Calculated properties

According to r²SCAN+U shifted to the HSE06 gap, triclinic SrCr(PO4)2 in P-1 has a refractive index at long wavelengths of 1.94, an electronic permittivity of 3.75, a refractive index at 589 nm of 2.07, a birefringence at long wavelengths of 0.271, a birefringence at 589 nm of 0.492 and an onset of direct absorption at 1 per μm of 1.83 eV.